DFT results

OFR2 run on Fr9BiSb2 (#71) (remark: doubtful: it includes the strain energy of another functional's geometry) finished: E_f = -0.36 eV per atom
SevenNet-l3i5 (machine-learned potential) run on SrGa2B2O7 (#63), neutral Ga interstitial (Ga_i), supercell size: 48 atoms, reference: pure elements finished: E_f = 3.10 eV
hybrid DFT (HSE06) run on Rh7In (#225), neutral In vacancy defect (VIn), indium-rich, 32 atoms/cell (remark: doubtful: it includes the strain energy of another functional's geometry) finished: E_f = 3.22 eV
MVS run on MnFe7 (#139), Cd replacing Mn (CdMn), substitution level 1/4 (remark: doubtful: the result may owe much to the strain of another method's geometry) finished: near-Fermi-level density of states (DOS, window half-width ≈ 0.4 eV) = 0.714 states/eV per atom, electron spin polarization in an energy window around EF = -64.10 %, total spin magnetic moment of the cell = 86.93 μ_B, largest on-site spin moment = 3.483 μ_B
HSE12s run on BeZnTe2 (P3m1), (11-20) surface, 10.3 Å film (remark: doubtful: it includes the strain energy of another functional's geometry) finished: surface energy σ = 0.25 J m-2
PET-OMAD-S (machine-learned potential) run on In4Ga3As2Sb5 (#1), neutral Sb-on-Ga antisite defect (SbGa) (next to 3 As and 3 Sb), supercell size: 28 atoms, reference: pure elements finished: E_f = 0.11 eV
hybrid DFT (HSE06) run on ordered Hf0.5Zr2.5In2 (#123), (110) facet, thickness t = 8.8 Å finished: computed energy gap = 0.00 eV
DFT-PBEsol run on Mg2Pt3Ga2 (#166) finished: near-Fermi-level density of states (DOS, window half-width ≈ 0.4 eV) = 0.239 states/eV per atom
SevenNet-0 (machine-learned potential) run on HfVCo2Si2 (#31) finished: G_VRH = 58.49 GPa, E_VRH = 159.8 GPa, Γ-point frequency of the computational cell's topmost phonon branch = 405.4 cm^-1, E_mix (ref. HfCoSi and VCoSi, both Pnma) = 9.212 meV/atom, Poisson's ratio νH in the Hill approximation = 0.366, aggregate compressional wave velocity VP = 5.735 km/s
DFT (r2SCAN) run on WNi3Pt3Cu5 (#8) finished: E_mix (ref. WPt6Cu5 and WNi6Cu5, both Cmmm) = -1.937 meV/atom
DFT (r2SCAN) run on V3Mn2Al2 (#166), neutral Mn-on-Al antisite defect (Mn_Al), 28-atom supercell (remark: doubtful) finished: near-Fermi-level density of states (DOS, window half-width ≈ 0.4 eV) = 0.618 states/eV per atom, largest on-site spin moment = 3.337 μ_B
BEEF-vdW run on URuGa (#189), (10-10) facet, thickness t = 17.4 Å finished: total magnetic moment per atom = 0.65 μB per atom
PET-OMAD-S (machine-learned potential) run on Ti6SnSb2 (#189) finished: G_VRH = 34.76 GPa, E_VRH = 94.59 GPa, C11 = 170.3 GPa, C12 = 92.66 GPa, C13 = 102.4 GPa, C33 = 111.8 GPa
HSE12s run on MnPdP (#129), (100) facet, thickness t = 9.1 Å finished: computed energy gap = 0.00 eV
DFT-PBEsol run on Cs2CdPb (#63) finished: E_f = -0.18 eV per atom
DFT (LDA) run on Ta3Mo3S5NSe6, sheet, middle pair (remark: doubtful) finished: work function = 6.06 eV
rVV10 run on In2HfSe3 (P21/m), neutral Hf interstitial, 48-atom cell, from the pure elements finished: E_f = 1.52 eV
DFT (r2SCAN) run on Zr3TiMo2N6 (P-1), neutral N vacancy (next to 2 Mo, 1 Ti and 3 Zr), 36-atom cell, from the pure elements finished: E_f = 3.17 eV
MVS run on MgPSe3 (#148), 2D slab, 2-layer finished: conduction band minimum below the vacuum level = 3.72 eV
hybrid DFT (HSE06) run on Au5Zn4Al (P4/mmm), (110) surface, 8.9 Å film finished: computed energy gap = 0.00 eV
hybrid DFT (HSE06) run on BaSrNiPtPb6 (#38) finished: computed energy gap = 0.00 eV
DFT (LDA) run on Ni2CuSn4 (R-3m) finished: near-Fermi-level density of states (DOS, window half-width ≈ 0.2 eV) = 0.367 states/eV per atom
optB88-vdW run on Ta8Co (#139), (110) facet, thickness t = 20.3 Å finished: near-Fermi-level density of states (DOS, window half-width ≈ 0.2 eV) = 0.945 states/eV per atom
SOGGA run on Li8Te3SeO16 (P2) (remark: doubtful) finished: mh* (harmonic average over directions) = 3.928 m_e
HSE06@PBE run on Sr2Si (#62) finished: computed minimum vertical band gap = 0.807 eV
HISS run on Zr2Pd3NiAl2 (#156), (11-20) facet, thickness t = 6.3 Å finished: computed energy gap = 0.00 eV
DFT-PBEsol run on Cd2SPo (#122) finished: computed energy gap = 0.00 eV
DFT (r2SCAN) run on Mg4CuZn, (100)-oriented film, thickness ~13 Å, In replacing the outermost Mg atoms finished: work function = 4.24 eV
DFT (r2SCAN) run on Hf2V3Fe (#166), Ta replacing Hf (Ta_Hf), substitution level 1/8 finished: unit-cell edge length a = 5.138 Å, unit-cell parameter c = 12.01 Å, ⟨dNN⟩ (dopant site, 16-fold coordination) = 2.984 Å, per-atom volume change ΔV/V0 = -0.858 %
HSEsol run on Ca3YHf2As6 (#12) finished: near-Fermi-level density of states (DOS, window half-width ≈ 0.4 eV) = 0.223 states/eV per atom
PET-MAD-S 1.6+D3(BJ) (machine-learned potential) run on Cu3AgZn2Si2S8 (#5) finished: K0 = 80 GPa
DFT (r2SCAN) run on hexagonal La2O3, vanadium replacing La, substitution level 1/18 finished: substitutional energy = 3.63 eV